DFT results

CsRb3Pt2Sb4 (cesium rubidium platinum antimonide) (space group Amm2, #38); PBE0; calculated energy gap: 1.90 eV
NaLiTa2O6 (sodium lithium tantalum oxide) (space group R3, #146), superlattice with a 1 + 1 repeat; DFT (PBEsol); E_form: -2.71 eV atom⁻¹
Cs2NiRhS4 (cesium nickel rhodium sulfide) (space group P2/m, #10), superlattice with a 1 + 1 repeat; DFT (r2SCAN); V/N: 22.3 Å³/atom
LaIrAs (lanthanum iridium arsenide) (space group I4_1md, #109); DFT (PBEsol); V/N: 21.6 Å³/atom
intermetallic TaRu2In (space group Fm-3m, #225); RPA@r2SCAN; E_form: -0.42 eV atom⁻¹
Lu4Sb2BiAs (space group R-3m, #166), superlattice with a 2 + 2 repeat; SOGGA11 (remark: doubtful: it includes the strain energy of another functional's geometry); E_form: -1.31 eV atom⁻¹
Ti2CO (space group P4/mmm); SevenNet-0 (machine-learned potential); V/N: 10.1 Å³/atom
CuIrAl4 (space group P4/mmm), 1 + 1 superlattice; DFT (LDA); V/N: 15.9 Å³/atom
CrMoCN (space group P-3m1, #164); PET-OMat-S (machine-learned potential); E_form: -0.30 eV atom⁻¹
SrLiBiTe3 (strontium lithium bismuth telluride) (space group P2_1/m, #11); hybrid DFT (HSE06); V/N: 32.9 Å³/atom
intermetallic Mg4PdPtCu6 (space group R-3m, #166), superlattice with a 2 + 2 repeat; MACE-MPA-0 (machine-learned potential); V/N: 15.1 Å³/atom
Ag2AlGaO4 (silver aluminum gallium oxide) (space group P-6m2, #187), superlattice with a 2 + 2 repeat; hybrid DFT (HSE06); V/N: 11.6 Å³/atom